Relaxed structures from a DFT study of Cr at the Σ5 (210)[001] symmetric tilt grain boundary in bcc Mo

They can include metastable forms and reference structures, such as a clean host or a free molecule. Learned potentials proposed many of the starting structures, and made any amorphous part.

A slab (CrMo146, net moment 3.4 μB), relaxed in r2SCAN with the first 21 atoms held:
147
Lattice="12.6031 0 0 0 7.0453 0 0 0 38.36" pbc="T T F"
Mo 2.376 6.385 17.696
Mo 5.518 6.445 17.735
Mo 8.611 6.407 17.716
Mo 11.773 6.369 17.674
Mo 0.765 4.234 18.107
Mo 3.894 4.19 18.112
Mo 7.087 4.167 18.13
Mo 10.257 4.192 18.113
Mo 11.947 1.785 18.876
Mo 1.913 1.766 19.008
Mo 9.458 1.677 19.153
Mo 4.397 1.759 19.28
Mo 6.964 1.787 19.431
Mo 2.398 4.194 20.187
Mo 5.528 4.236 20.19
Mo 8.638 4.195 20.188
Mo 11.805 4.174 20.171
Mo 0.776 6.447 20.563
Mo 3.915 6.391 20.597
Mo 7.118 6.372 20.633
Mo 10.282 6.41 20.575
Cr 2.392 4.968 6.388
Mo 5.449 4.816 6.484
Mo 8.62 4.875 6.498
Mo 7.059 2.871 7.046
Mo 0.779 2.764 7.126
Mo 3.966 2.838 7.065
Mo 10.163 2.86 7.113
Mo 2.33 0.765 7.681
Mo 5.507 0.786 7.721
Mo 8.658 0.8 7.706
Mo 11.793 0.765 7.712
Mo 7.087 5.642 8.324
Mo 10.213 5.674 8.336
Mo 0.728 5.727 8.38
Mo 3.96 5.679 8.366
Mo 2.339 3.545 9.047
Mo 11.794 3.558 9.048
Mo 5.497 3.529 9.127
Mo 8.644 3.525 9.113
Mo 0.763 1.425 9.776
Mo 3.908 1.421 9.771
Mo 7.069 1.404 9.779
Mo 10.231 1.417 9.774
Mo 5.488 6.348 10.516
Mo 8.65 6.347 10.484
Mo 11.797 6.348 10.47
Mo 2.333 6.352 10.466
Mo 0.767 4.248 11.171
Mo 3.913 4.25 11.195
Mo 7.066 4.249 11.214
Mo 10.224 4.25 11.183
Mo 2.347 2.131 11.885
Mo 5.495 2.13 11.915
Mo 8.639 2.125 11.911
Mo 11.794 2.129 11.884
Mo 0.772 0.02 12.573
Mo 3.927 0.024 12.601
Mo 7.067 0.027 12.628
Mo 10.213 0.022 12.592
Mo 2.347 4.963 13.305
Mo 5.495 4.95 13.333
Mo 8.639 4.956 13.322
Mo 11.794 4.962 13.301
Mo 0.768 2.859 13.957
Mo 3.92 2.853 14
Mo 7.066 2.852 14.026
Mo 10.214 2.857 13.979
Mo 2.35 0.713 14.713
Mo 5.496 0.71 14.736
Mo 8.632 0.708 14.728
Mo 11.792 0.713 14.697
Mo 0.769 5.675 15.411
Mo 3.923 5.681 15.439
Mo 10.214 5.676 15.427
Mo 7.066 5.685 15.471
Mo 5.487 3.543 16.114
Mo 8.66 3.547 16.104
Mo 11.809 3.549 16.072
Mo 2.324 3.555 16.085
Mo 0.764 1.407 16.666
Mo 10.24 1.411 16.7
Mo 3.874 1.42 16.77
Mo 7.083 1.433 16.864
Mo 11.807 1.435 21.444
Mo 2.417 1.423 21.524
Mo 5.528 1.41 21.633
Mo 8.655 1.415 21.605
Mo 0.802 3.543 22.18
Mo 7.088 3.55 22.226
Mo 3.967 3.557 22.212
Mo 10.234 3.552 22.195
Mo 11.829 5.687 22.836
Mo 2.368 5.683 22.859
Mo 5.521 5.677 22.888
Mo 8.68 5.679 22.877
Mo 0.795 0.712 23.564
Mo 3.939 0.712 23.582
Mo 7.102 0.715 23.604
Mo 10.263 0.71 23.569
Mo 2.369 2.856 24.297
Mo 5.522 2.864 24.341
Mo 8.679 2.86 24.327
Mo 11.828 2.855 24.279
Mo 0.795 4.948 24.959
Mo 3.942 4.964 24.992
Mo 7.101 4.963 24.993
Mo 10.257 4.959 24.981
Mo 2.364 0.029 25.695
Mo 5.521 0.027 25.722
Mo 8.682 0.025 25.715
Mo 11.832 0.029 25.681
Mo 0.796 2.135 26.387
Mo 3.942 2.124 26.401
Mo 7.101 2.132 26.417
Mo 10.257 2.123 26.395
Mo 2.371 4.255 27.1
Mo 5.529 4.255 27.125
Mo 8.672 4.254 27.119
Mo 11.826 4.253 27.092
Mo 0.796 6.348 27.771
Mo 7.1 6.346 27.824
Mo 3.958 6.352 27.829
Mo 10.241 6.351 27.822
Mo 2.376 1.409 28.537
Mo 5.535 1.426 28.535
Mo 8.666 1.425 28.53
Mo 11.822 1.408 28.532
Mo 0.798 3.533 29.183
Mo 3.951 3.527 29.198
Mo 10.248 3.527 29.192
Mo 7.1 3.57 29.246
Mo 2.378 5.657 29.972
Mo 5.527 5.7 29.958
Mo 8.673 5.699 29.954
Mo 11.82 5.655 29.968
Mo 0.797 0.771 30.573
Mo 3.967 0.805 30.61
Mo 7.1 0.768 30.575
Mo 10.231 0.804 30.605
Mo 5.474 2.874 31.193
Mo 8.726 2.873 31.19
Mo 2.351 2.885 31.273
Mo 11.846 2.882 31.269
Mo 3.909 4.893 31.801
Mo 10.29 4.894 31.797
Mo 0.795 4.777 31.854
